Within r²SCAN+rVV10 on r²SCAN geometries, an extra Zn atom in amorphous AlN (mean over cells' lowest sites) (remark: not checked against measurements; a learned potential made the glass) is found to have a transition level above valence band (+2/0) of 1.29 eV.